Computed values

[r²SCAN] LiMnCoGe (#216): volume = 11.9 Å^3/atom
[r²SCAN+U] Ni2FeF7 (#18): volume = 11.4 Å^3/atom
[r²SCAN] PdPt2Au (#59): volume = 15.7 Å^3/atom
[r²SCAN] Ta3Fe2Si (#7): volume = 14.6 Å^3/atom